Relaxed structures from a DFT study of these cases:
- a 2-atom Sn cluster on Ag(111)
- a single Sn adatom on Ag(111)
- a 3-atom Sn cluster on Ag(111)
- a 4-atom Sn cluster on Ag(111)
- a 5-atom Sn cluster on Ag(111)
- a 6-atom Sn cluster on Ag(111)

They can include metastable forms and reference structures, such as a clean host or a free molecule. Learned potentials proposed many of the starting structures, and made any amorphous part.

A slab (Ag64Sn6), relaxed in RPBE with the first 32 atoms held:
70
Lattice="11.9102 0 0 5.9551 10.3145 0 0 0 26.4407" pbc="T T F"
Ag 1.488 0.859 2.066
Ag 4.466 0.859 2.066
Ag 7.444 0.859 2.066
Ag 10.421 0.859 2.066
Ag 2.978 3.438 2.066
Ag 5.955 3.438 2.066
Ag 8.933 3.438 2.066
Ag 11.911 3.438 2.066
Ag 4.466 6.017 2.066
Ag 7.444 6.017 2.066
Ag 10.421 6.017 2.066
Ag 13.399 6.017 2.066
Ag 5.955 8.595 2.066
Ag 8.933 8.595 2.066
Ag 11.911 8.595 2.066
Ag 14.887 8.595 2.066
Ag 2.978 1.719 4.497
Ag 5.955 1.719 4.497
Ag 8.933 1.719 4.497
Ag 11.911 1.719 4.497
Ag 4.466 4.298 4.497
Ag 7.444 4.298 4.497
Ag 10.421 4.298 4.497
Ag 13.399 4.298 4.497
Ag 5.955 6.877 4.497
Ag 8.933 6.877 4.497
Ag 11.911 6.877 4.497
Ag 14.887 6.877 4.497
Ag 7.444 9.455 4.497
Ag 10.421 9.455 4.497
Ag 13.399 9.455 4.497
Ag 16.377 9.455 4.497
Ag 3.001 0.001 6.878
Ag 5.993 0.022 6.912
Ag 8.911 0.017 6.927
Ag 4.476 2.574 6.877
Ag 7.448 2.551 6.927
Ag 10.426 2.581 6.856
Ag 13.388 2.574 6.887
Ag 5.962 5.128 6.902
Ag 11.901 5.15 6.887
Ag 2.98 5.159 6.892
Ag 8.92 5.169 6.862
Ag 7.411 7.717 6.912
Ag 13.4 7.747 6.877
Ag 10.434 7.756 6.878
Ag 16.354 7.757 6.902
Ag 5.959 10.297 6.862
Ag 10.5 0.881 9.222
Ag 8.991 3.495 9.222
Ag 1.521 0.844 9.269
Ag 4.462 0.811 9.293
Ag 2.988 3.429 9.284
Ag 5.919 3.389 9.328
Ag 11.972 3.474 9.323
Ag 4.454 6.01 9.271
Ag 13.396 6.03 9.284
Ag 10.424 6.052 9.268
Ag 8.89 8.571 9.271
Ag 11.866 8.616 9.293
Ag 14.827 8.589 9.329
Ag 7.42 5.997 9.362
Ag 5.925 8.585 9.362
Ag 7.647 0.978 9.951
Sn 10.425 2.581 11.659
Sn 7.513 3.921 11.707
Sn 16.082 9.705 11.708
Sn 5.383 1.583 11.856
Sn 12.993 9.03 11.856
Sn 8.114 1.248 13.289

A slab (Ag64Sn6), relaxed in PBEsol with the first 32 atoms held:
70
Lattice="11.467 0 0 5.7335 9.9307 0 0 0 25.4569" pbc="T T F"
Ag 1.433 0.827 1.989
Ag 4.3 0.827 1.989
Ag 7.167 0.827 1.989
Ag 10.034 0.827 1.989
Ag 2.867 3.31 1.989
Ag 5.734 3.31 1.989
Ag 8.601 3.31 1.989
Ag 11.467 3.31 1.989
Ag 4.3 5.793 1.989
Ag 7.167 5.793 1.989
Ag 10.034 5.793 1.989
Ag 12.901 5.793 1.989
Ag 5.734 8.275 1.989
Ag 8.601 8.275 1.989
Ag 11.467 8.275 1.989
Ag 14.333 8.275 1.989
Ag 2.867 1.655 4.33
Ag 5.734 1.655 4.33
Ag 8.601 1.655 4.33
Ag 11.467 1.655 4.33
Ag 4.3 4.138 4.33
Ag 7.167 4.138 4.33
Ag 10.034 4.138 4.33
Ag 12.901 4.138 4.33
Ag 5.734 6.621 4.33
Ag 8.601 6.621 4.33
Ag 11.467 6.621 4.33
Ag 14.333 6.621 4.33
Ag 7.167 9.103 4.33
Ag 10.034 9.103 4.33
Ag 12.9 9.103 4.33
Ag 15.767 9.103 4.33
Ag 2.881 -0.001 6.633
Ag 1.435 2.479 6.641
Ag 4.307 2.482 6.628
Ag 10.048 2.491 6.603
Ag 8.594 4.984 6.615
Ag 11.465 4.968 6.641
Ag 10.04 7.46 6.633
Ag 12.903 7.454 6.629
Ag 5.747 9.916 6.615
Ag 5.769 0.02 6.667
Ag 8.586 0.013 6.669
Ag 7.171 2.463 6.668
Ag 2.873 4.969 6.657
Ag 5.744 4.952 6.65
Ag 7.146 7.436 6.663
Ag 15.761 7.464 6.65
Ag 4.278 0.783 8.944
Ag 10.104 0.859 8.872
Ag 8.663 3.355 8.872
Ag 8.57 8.258 8.945
Ag 11.418 8.279 8.944
Ag 1.456 0.821 8.958
Ag 2.89 3.304 8.967
Ag 5.703 3.296 8.974
Ag 11.55 3.358 8.964
Ag 4.302 5.794 8.956
Ag 7.159 5.791 9.022
Ag 10.039 5.815 8.958
Ag 12.907 5.816 8.967
Ag 5.728 8.269 9.022
Ag 14.307 8.256 8.974
Ag 7.279 0.892 9.308
Sn 10.148 2.549 11.222
Sn 7.284 3.875 11.253
Sn 15.6 9.334 11.253
Sn 5.238 1.568 11.369
Sn 12.578 8.716 11.369
Sn 7.896 1.247 12.801
